Simulation summary

(0001)-oriented crystalline SiO$_{2}$ (α-quartz) with 9.7 geminal surface hydroxyls per nm², C atom (bonded to 3 H and In; one of 3 alike) of intact adsorbed InMe3, coverage 0.70 per nm² by r2SCAN+rVV10 -> bond distance R(C–H) 1.09 Å, bond distance R(C–In) 2.18 Å, z coordinate relative to the highest non-hydrogen atom of the slab without adsorbate 2.0 Å